First-principles data

In4Ga2Te3Se3 (P3m1), neutral Ga-on-Se antisite (site 2 of 3), 36-atom cell by LDA (remark: doubtful: the moment doesn't fit the electron count, so bands are partly filled on this k-mesh) -> calculated max. energy gap near E_F 0.264 eV, calculated energy of the lowest unoccupied state relative to the highest occupied state 0.000 eV
Cr2MoVO6 (#146), Au_Cr (site 2 of 2), 1 in 8 by r2SCAN -> density of states within about 0.4 eV of the Fermi energy 0.239 states/eV per atom, spin polarization near E_F -99.81 %, net spin magnetization integrated over the cell 3 μ_B, largest single-site spin moment (m_max) 2.613 μ_B
Hf2Zr2S7Se (Cm), sheet, 1 layer by LDA -> electron affinity χ 5.53 eV
YAgSe2 (#19), (001) surface, 20.4 Å film by HSE03 -> electron affinity χ 4.32 eV
Cs2AgPbCl6 (#225) by SevenNet-0 (machine-learned potential) -> polycrystalline longitudinal sound velocity 2.673 km s⁻¹, transverse sound velocity v_t of the polycrystalline aggregate 1.185 km s⁻¹, Debye characteristic temperature from elastic data 124.6 K
Ca2Cu3ZnGa4 (P-4m2), neutral Zn-on-Ga antisite (site 1 of 3), 30-atom cell, from the pure elements by r2SCAN+D3(BJ) (remark: doubtful: it includes the strain energy of another functional's geometry) -> formation enthalpy 0.42 eV
V4Fe5Al (#123), (110) surface, 8.0 Å film by PBEsol -> density of states within about 0.2 eV of the Fermi energy 0.714 states/eV per atom, largest single-site spin moment (m_max) 0.000 μ_B
Cr3Si-type Nb3Rh, Sb_Nb, 1 in 24 by r2SCAN+SOC -> density of states within about 0.4 eV of the Fermi energy 0.795 states/eV per atom
Rb2CdZn2S4 (C2/m) by r2SCAN -> average electron effective mass 0.27 m0
SrCa2In2Ge (Cmcm), (010) surface, 17.5 Å film by r2SCAN -> WF 2.74 eV
Sn4Ge4SeSTe6 (Pm) by revPBE0 (remark: doubtful: it includes the strain energy of another functional's geometry) -> ΔE_mix vs. R3m Sn2Ge2STe3 and R3m Sn2Ge2SeTe3 -0.832 meV per atom
Mg3Cd2Zn2O7 (Cm), Al substituting for Mg (site 3 of 3), 1 in 9 by r2SCAN+D3(BJ) -> calculated max. energy gap near E_F 1.256 eV, calculated energy of the lowest unoccupied state relative to the highest occupied state 0.000 eV
Hf3TiS3Se5 (#6) by r2SCAN+D3(BJ) -> direction-averaged hole mass m_h (harmonic mean) 0.586 m0
Sn3Ge3Se5Te (#156), neutral V_Sn (site 1 of 3), 36-atom cell by HSE06 -> calculated max. energy gap near E_F 0.303 eV, calculated energy of the lowest unoccupied state relative to the highest occupied state 0.000 eV
CsHSe (#160), neutral V_Se, 36-atom cell, from the pure elements by PBEsol -> formation enthalpy 2.06 eV
ZrTiSn (I4/mmm), (100) surface, 7.9 Å film by r2SCAN -> average distance from each atom to its closest neighbor 2.865 Å, distance between the top and bottom atomic planes of the slab 6.544 Å, shortest interatomic distance 2.702 Å
NaLiPb2S3 (#8) by PBEsol -> calculated band-gap energy 0.99 eV
ScTi3 (Pmmn), neutral Ti vacancy (site 1 of 2), 32-atom cell by PBEsol -> density of states within about 0.4 eV of the Fermi energy 1.358 states/eV per atom
La2PdCu3Ge4 (#115), neutral Ge_Cu (5-fold site), 30-atom cell, from the pure elements by PBEsol -> formation enthalpy 0.45 eV
Ag5Cu (#38), (010) surface, 5.6 Å film by PBEsol -> WF 4.37 eV
VCoNi (#44) by r2SCAN -> density of states within about 0.4 eV of the Fermi energy 1.179 states/eV per atom
TaW3S7Te (P3m1), Se substituting for S (site 3 of 7), 1 in 28 by r2SCAN+D3(BJ) -> density of states within about 0.4 eV of the Fermi energy 0.204 states/eV per atom
Cs2TlAs (#11), (010) surface, 9.9 Å film by HSE06 -> calculated band-gap energy 0.97 eV
La3RuTe (#12), (010) surface, 4.3 Å film by r2SCAN -> average distance from each atom to its closest neighbor 2.701 Å, distance between the top and bottom atomic planes of the slab 3.332 Å, shortest interatomic distance 2.386 Å